{"formula": "MgWRh2", "sg": "No. 123", "xc": "WC", "E_f [eV/atom]": -0.33}
{"formula": "Ba2CrTaSO5", "sg": "No. 107", "xc": "WC", "remark": "not the ground state; doubtful: it includes the strain energy of another functional's geometry", "E_f [eV/atom]": -2.64}
{"formula": "ScGaIn2S6", "sg": "No. 6", "xc": "PBEsol", "E_f [eV/atom]": -0.91}
{"formula": "ordered Hg0.5Zn0.5Se0.25S0.75", "sg": "No. 5", "xc": "r2SCAN", "E_f [eV/atom]": -0.59}
{"formula": "TiVC2", "sg": "No. 160", "xc": "r²SCAN+rVV10", "E_f [eV/atom]": -0.62}
{"formula": "CaZnSe2", "sg": "No. 166", "xc": "r²SCAN+D3(BJ)", "E_f [eV/atom]": -1.39}
{"formula": "Mg2BN2Cl", "sg": "No. 15", "xc": "HSE06", "E_f [eV/atom]": -1.28}
{"formula": "TaMo2C", "sg": "P63/mmc", "xc": "OFR2", "remark": "doubtful: it includes the strain energy of another functional's geometry", "E_f [eV/atom]": -0.05}
{"formula": "TiCu5", "sg": "No. 65", "xc": "r²SCAN+SOC", "E_f [eV/atom]": 0.01}
{"formula": "SrSc2HfO6", "sg": "No. 148", "xc": "PBEsol", "E_f [eV/atom]": -3.45}
{"formula": "ordered Mg0.5Cd0.5PtIn", "sg": "No. 115", "xc": "LDA", "remark": "doubtful: it includes the strain energy of another functional's geometry", "E_f [eV/atom]": -0.45}
{"formula": "Al2Se2Te", "sg": "No. 71", "xc": "WC", "E_f [eV/atom]": -0.57}
{"formula": "Cs2ScLuS4", "sg": "No. 164", "xc": "PET-MAD-S 1.6+D3(BJ) (machine-learned potential)", "E_f [eV/atom]": -2.15}
{"formula": "Zr6CN5", "sg": "P-31m", "xc": "vdW-DF-cx", "remark": "doubtful: it includes the strain energy of another functional's geometry", "E_f [eV/atom]": -1.94}
{"formula": "MgZr3Ti2", "sg": "P4/mmm", "xc": "r2SCAN", "E_f [eV/atom]": 0.03}
{"formula": "Pd3PtAg2Ga2", "sg": "No. 107", "xc": "SevenNet-l3i5 (machine-learned potential)", "E_f [eV/atom]": -0.45}
{"formula": "Ga4AlBN2As4", "sg": "No. 8", "xc": "TM", "remark": "doubtful: it includes the strain energy of another functional's geometry", "E_f [eV/atom]": -0.05}
{"formula": "Rb2SnMg2Te4", "sg": "No. 12", "xc": "PET-OMat-S (machine-learned potential)", "E_f [eV/atom]": -0.85}
{"formula": "ScAuF6", "sg": "No. 148", "xc": "PBEsol", "E_f [eV/atom]": -2.30}
{"formula": "In2Ga3P3Te2Se", "sg": "No. 25", "xc": "SCAN", "remark": "doubtful: it includes the strain energy of another functional's geometry", "E_f [eV/atom]": -0.39}
{"formula": "PdPt7Si4", "sg": "No. 121", "xc": "PBEsol", "E_f [eV/atom]": -0.75}
{"formula": "Mo3Te5Se", "sg": "No. 146", "xc": "rev-vdW-DF2", "remark": "doubtful: it includes the strain energy of another functional's geometry", "E_f [eV/atom]": -0.22}
{"formula": "Sc2TaNbO8", "sg": "P2", "xc": "r²SCAN+D3(BJ)", "remark": "doubtful: it includes the strain energy of another functional's geometry", "E_f [eV/atom]": -3.46}
{"formula": "Zr3Au2Cd", "sg": "No. 123", "xc": "LDA", "E_f [eV/atom]": -0.44}